Q: What does HSE06 give for a (100)-oriented film of YZnSn2 (approx. thickness 9 Å, Ge instead of the outermost Sn)?
A: The work function is 3.86 eV.

Q: What does HSE12s give for an atomically thin sheet of Zr3NbS8 (space group R-3m) (2-layer)?
A: The work function is 5.48 eV.

Q: What does rev-vdW-DF2 give for a (100)-oriented film of MgScHf (with a thickness of about 8 Å)?
A: The work function is 3.48 eV.

Task: estimate the PBEsol result for the (010) face of MoAs2 (molybdenum diarsenide) (space group C2/m) (6.6 Å slab).
Answer: work function 4.63 eV